Simulation summary

[r2SCAN+SOC] ZrIrP (Pnma), (100) surface plane, 13.0 Å slab (remark: doubtful: it includes the strain energy of another functional's geometry): surface energy = 2.45 J/m2
[r2SCAN+rVV10] ZrCoPt2 (I4/mmm), (100) surface plane, 3.9 Å slab (remark: doubtful): spin polarisation near the Fermi level = -35.89 %
[r2SCAN+D3(BJ)] PtSSe (P-3m1), Pt-site Ga, site fraction 1/8: substitution energy = -0.20 eV
[DFT (LDA)] chromium antimony trisulfide (CrSbS3) (Pnma), S-site Br (next to 2 Cr and 1 Sb), site fraction 1/24 (remark: doubtful: the moment doesn't fit the electron count, so bands are partly filled on this k-mesh): net spin moment of the cell = 24.53 μB, largest spin moment on one atom = 3.257 μB
[HSE12s] Li2UN2 (P-3m1) (remark: doubtful): theoretical band gap = 1.87 eV
[DFT-r2SCAN] Y5AgSe4 (C2/m): lattice constant a = 13.78 Å, lattice constant b = 4.039 Å, lattice constant c = 10.18 Å, density = 5.887 g/cm³, mean distance to the nearest neighbour = 2.882 Å, β of the conventional cell = 120.1 °
[PET-MAD-S 1.6 (machine-learned potential)] Sn3Si2CGe4 (C2): shear modulus (Hill average) = 46.25 GPa, Young's modulus (Hill average) = 114.8 GPa, highest zone-centre vibration of the computed cell = 701.7 cm⁻¹, energy of mixing from Si5CGe4 and Sn5CGe4 in the I-4 structure = 20.94 meV/atom, Poisson's ratio (Hill average) = 0.241, Vickers hardness (empirical estimate) = 6.984 GPa
[DFT-PBEsol] D019 MoIr3, Ir-site Zr, 16.7% Zr substitution: density of states within about 0.4 eV of the Fermi level = 0.738 states/eV per atom